DFT results

Within r2SCAN molecular dynamics, one impact of a neutral 8 eV He atom on clean W(100) surface (incident along the normal, on a line that passes 1.27 Å from W at the top and 1.01 Å from W 1.5 Å below the top, slab at 0 K) (remark: not checked against measurements; the error in the total energy is over a tenth of the energy lost; one trajectory, not a mean) is found to have a kinetic energy of the reflected He of 7.53 eV and a share of its energy that the reflected He keeps of 94.2 %. One impact of a neutral 25 eV He atom on Si(100)-(2×1), with one H on each dimer atom (incident along the normal, on a line that passes 1.92 Å from Si 1.2 Å below the top and 0.14 Å from Si 2.5 Å below the top, slab at 0 K) was studied in r2SCAN molecular dynamics (remark: not checked against measurements; the pseudopotentials make the closest collision's repulsion too low; one trajectory, not a mean), where its kinetic energy of the reflected He equals 15.49 eV, its share of its energy that the reflected He keeps equals 62.0 %, its exit angle of the reflected He (from the normal) equals 29 degrees and its scattering angle of the reflected He (from its incident direction) equals 151 degrees.